First-principles data

Q: What does HSE06 give for a $\mathrm{Fe_{i}}$-$\mathrm{In_{Si}}$ pair in diamond cubic silicon (charge +1, spin 2, about Cs symmetry, nucleus: Si with 4 Si at 2.36 Å, 5.93 Å from the atom with the most spin, mean of 2 alike)?
A: The Voronoi spin population of the atom is 0.020 electrons, the l = 0 projected spin population in the atom's PAW sphere is 0.002 electrons, the local p-channel spin population (PAW-sphere projection) is 0.007 electrons and the atomic d spin population ρ$_{d}$ (PAW sphere) is 0.001 electrons.

Q: What does r2SCAN on HSE06 geometries give for a $\mathrm{O_{i}}$-$\mathrm{F_{C}}$ pair in 4H-silicon carbide (P6$_{3}$mc) (4H polytype, charge 0, spin 1/2, on the quasi-cubic site of C, about Cs symmetry, nucleus: C with 4 Si at 1.87 to 1.89 Å, 4.54 Å from the atom with the most spin, mean of 2 alike) (remark: probably depends on the cell's size)?
A: The Voronoi spin population of the atom is 0.007 electrons.